compound  space group  functional  E_form [eV atom⁻¹]
Ti5Al2CN2  R3m  r²SCAN  -1.24